formula, symmetry, theory, result
hexagonal HfFe4B (hafnium iron boride), "P6/mmm, no. 191", r²SCAN, minimum iron–boron bond distance d_min 2.07 Å; shortest Fe–Fe bond length 2.44 Å; minimum hafnium–boron bond distance d_min 2.82 Å; minimum hafnium–iron bond distance d_min 2.82 Å
AlB2-type MnB2, "P6/mmm, no. 191", r²SCAN, shortest B–B bond length 1.73 Å; minimum manganese–boron bond distance d_min 2.30 Å
monoclinic RbPaOS2, "P2_1/m, no. 11", r2SCAN+rVV10, minimum protactinium–oxygen bond distance d_min 1.86 Å; minimum protactinium–sulfur bond distance d_min 2.69 Å; minimum rubidium–oxygen bond distance d_min 2.80 Å
CaZn3Ga2, Immm, r²SCAN, shortest Zn–Zn bond length 2.45 Å; shortest Ga–Ga bond length 2.49 Å; minimum zinc–gallium bond distance d_min 2.51 Å; minimum calcium–zinc bond distance d_min 3.00 Å
hexagonal Sc4AlN2S, "P-6m2, no. 187", r²SCAN, minimum scandium–nitrogen bond distance d_min 2.24 Å; minimum scandium–sulfur bond distance d_min 2.60 Å; minimum scandium–aluminum bond distance d_min 3.02 Å
hexagonal In-Ga compound InGa2, "P6_3/mmc, no. 194", r²SCAN, shortest Ga–Ga bond length 2.75 Å; shortest In–In bond length 3.07 Å
orthorhombic Y-Co-Ga compound Y2Co3Ga5, "Ibam, no. 72", r²SCAN, minimum cobalt–gallium bond distance d_min 2.38 Å; minimum yttrium–gallium bond distance d_min 2.96 Å
tetragonal Ni-Pt-Zn compound Ni4PtZn5, "P4/mmm, no. 123", r²SCAN, minimum nickel–zinc bond distance d_min 2.47 Å; minimum platinum–zinc bond distance d_min 2.66 Å
triclinic MgV6O5F19, "P1, no. 1", r2SCAN+U+rVV10, minimum vanadium–oxygen bond distance d_min 1.60 Å; minimum vanadium–fluorine bond distance d_min 1.70 Å; minimum magnesium–fluorine bond distance d_min 1.86 Å
orthorhombic TlCuZrSe2S, "Cmcm, no. 63", r²SCAN, minimum copper–sulfur bond distance d_min 2.32 Å; minimum copper–selenium bond distance d_min 2.41 Å; minimum zirconium–sulfur bond distance d_min 2.61 Å; minimum thallium–sulfur bond distance d_min 3.26 Å
triclinic Sc-W-Mn compound Sc3WMn8, "P1, no. 1", r²SCAN, shortest Mn–Mn bond length 2.44 Å; minimum scandium–manganese bond distance d_min 2.86 Å; minimum tungsten–manganese bond distance d_min 2.86 Å
La3As2S, Immm, r2SCAN+rVV10, minimum lanthanum–sulfur bond distance d_min 3.03 Å; minimum lanthanum–arsenic bond distance d_min 3.04 Å
rhombohedral Y-Ni-Ga-Al compound YNi4Ga2Al, "R-3m, no. 166", r²SCAN, minimum nickel–aluminum bond distance d_min 2.29 Å; minimum nickel–gallium bond distance d_min 2.37 Å; minimum yttrium–nickel bond distance d_min 2.92 Å
orthorhombic Sc-Ir-Pd-Al compound Sc2IrPdAl4, "Amm2, no. 38", r²SCAN, minimum iridium–aluminum bond distance d_min 2.51 Å; minimum palladium–aluminum bond distance d_min 2.52 Å; minimum scandium–iridium bond distance d_min 2.72 Å; minimum scandium–palladium bond distance d_min 2.72 Å
α-TiPd, -, r²SCAN, minimum titanium–palladium bond distance d_min 2.73 Å
hexagonal Ba2NiAuAs2 (barium nickel gold arsenide), "P-6m2, no. 187", r2SCAN+rVV10, minimum gold–arsenic bond distance d_min 2.51 Å; minimum nickel–arsenic bond distance d_min 2.51 Å; minimum barium–nickel bond distance d_min 3.36 Å
tetragonal KRh2SbAs, "I4mm, no. 107", r²SCAN, minimum rhodium–arsenic bond distance d_min 2.41 Å; minimum rhodium–antimony bond distance d_min 2.60 Å; minimum potassium–arsenic bond distance d_min 3.46 Å
tetragonal CaSnO3 (calcium tin oxide), "I4/mcm, no. 140", r²SCAN, minimum tin–oxygen bond distance d_min 2.03 Å; minimum calcium–oxygen bond distance d_min 2.46 Å
cubic U4Tc7Ge6 (uranium technetium germanide), "Im-3m, no. 229", r²SCAN, minimum technetium–germanium bond distance d_min 2.58 Å; minimum uranium–technetium bond distance d_min 2.94 Å
monoclinic C12H8CuI2N2O4, "P2_1/c, no. 14", r2SCAN+rVV10, minimum hydrogen–carbon bond distance d_min 1.08 Å; minimum carbon–oxygen bond distance d_min 1.25 Å; minimum nitrogen–carbon bond distance d_min 1.34 Å; shortest C–C bond length 1.38 Å; minimum nitrogen–copper bond distance d_min 1.96 Å; shortest I–I bond length 2.72 Å
rhombohedral HgMnF2 (mercury manganese fluoride), "R-3m, no. 166", r2SCAN+U+rVV10, minimum manganese–fluorine bond distance d_min 2.13 Å; minimum mercury–fluorine bond distance d_min 3.11 Å
USe2Cl2, C2/m, r2SCAN+rVV10, shortest Se–Se bond length 2.34 Å; minimum uranium–chlorine bond distance d_min 2.71 Å
monoclinic C11H20AuClN2, "C2/c, no. 15", r2SCAN+rVV10, minimum hydrogen–carbon bond distance d_min 1.07 Å; minimum nitrogen–carbon bond distance d_min 1.36 Å; minimum gold–carbon bond distance d_min 1.98 Å; minimum gold–chlorine bond distance d_min 2.29 Å
AgSn2Sb, R-3m, r2SCAN+rVV10, minimum silver–tin bond distance d_min 2.87 Å; minimum tin–antimony bond distance d_min 3.04 Å
CoRuAsO6, P-31c, r2SCAN+U, minimum arsenic–oxygen bond distance d_min 1.84 Å; minimum ruthenium–oxygen bond distance d_min 1.94 Å; minimum cobalt–oxygen bond distance d_min 2.13 Å
cubic LaRh3C (lanthanum rhodium carbide), "Pm-3m, no. 221", r²SCAN, minimum rhodium–carbon bond distance d_min 2.12 Å; minimum lanthanum–rhodium bond distance d_min 2.99 Å
monoclinic Na3DyI6 (sodium dysprosium iodide), "C2, no. 5", r2SCAN+rVV10, minimum dysprosium–iodine bond distance d_min 3.03 Å; minimum sodium–iodine bond distance d_min 3.14 Å
orthorhombic Hf-Fe-Ru compound Hf6FeRu5, "Immm, no. 71", r²SCAN, minimum hafnium–iron bond distance d_min 2.76 Å; minimum hafnium–ruthenium bond distance d_min 2.77 Å
tetragonal PdGe4 (palladium germanide), "P4/nbm, no. 125", r2SCAN+rVV10, shortest Ge–Ge bond length 2.58 Å; minimum palladium–germanium bond distance d_min 2.60 Å
hexagonal CrRuP (chromium ruthenium phosphide), "P-62m, no. 189", r²SCAN, minimum ruthenium–phosphorus bond distance d_min 2.32 Å; minimum chromium–phosphorus bond distance d_min 2.49 Å
monoclinic Sc-Pt-Zn compound ScPt2Zn2, "P2_1/m, no. 11", r²SCAN, minimum platinum–zinc bond distance d_min 2.62 Å; shortest Zn–Zn bond length 2.62 Å; minimum scandium–platinum bond distance d_min 2.68 Å
trigonal K3CdNi2F9 (potassium cadmium nickel fluoride), "P-3m1, no. 164", r2SCAN+U, minimum nickel–fluorine bond distance d_min 1.99 Å; minimum cadmium–fluorine bond distance d_min 2.19 Å; minimum potassium–fluorine bond distance d_min 2.87 Å